Computed values

PBEsol gives a Ta substitutional on Ti ($\mathrm{Ta_{Ti}}$) in antiperovskite CInTi$_{3}$ in Pm$\bar{3}$m (doped with 8.33% tantalum) a density of states within about 0.4 eV of the Fermi energy of 0.720 states/eV per atom.
PBEsol predicts that pyrite-type palladium diarsenide has a density of states within about 0.4 eV of the Fermi energy of 0.283 states/eV per atom.
PBEsol gives an In substitutional on Si ($\mathrm{In_{Si}}$) in Al$_{2}$CaSi$_{2}$ in P$\bar{3}$m1 (substitution level 1/12) a density of states within about 0.4 eV of the Fermi energy of 0.209 states/eV per atom.
PW91 predicts that MoN$_{2}$Zr in P$\bar{6}$m2 has a density of states within about 0.4 eV of the Fermi energy of 0.286 states/eV per atom.
PBE predicts that a neutral O vacancy defect ($\mathrm{Vac_{O}}$) (site 2 of 3) in Nb$_{3}$O$_{8}$Ta in Cmmm (periodic cell with 24 atoms) has a density of states within about 0.4 eV of the Fermi energy of 0.278 states/eV per atom.
LDA predicts that Cd substituting for Zn in Th2Zn in I4/mcm (25% Cd) has a density of states within about 0.4 eV of the Fermi energy of 1.171 states/eV per atom.
PBE gives CaGa2Sb2 in R-3m a density of states within about 0.4 eV of the Fermi energy of 0.088 states/eV per atom.
PBE predicts that a Hf substitutional on Zr ($\mathrm{Hf_{Zr}}$) in GaIr$_{4}$Sr$_{2}$Zr$_{2}$ in C2/m (doped with 16.7% hafnium) has a density of states within about 0.4 eV of the Fermi energy of 0.592 states/eV per atom.